1. SnCSi6 (R3m), Bi substituting for Sn, 1 in 4: GFN1-xTB (tight binding) density of states within about 0.4 eV of the Fermi level 0.295 states/eV per atom
2. YCu (Pm-3m), neutral Cu-on-Y antisite, 32-atom cell: DFT (LDA) density of states within about 0.4 eV of the Fermi level 0.733 states/eV per atom